Calculations on a (10-11)-oriented surface of Zr5C4 in R-3m, rhombohedral (5.7 Å film) with GGA-PBEsol yield an electronic DOS in a window of about ±0.2 eV centered on the Fermi energy of 0.767 states/eV per atom.
With GGA-PBEsol, we obtain for a (001)-oriented surface of Zr8Si in I4/mmm, tetragonal (8.4 Å film) an electronic DOS in a window of about ±0.2 eV centered on the Fermi energy of 1.391 states/eV per atom.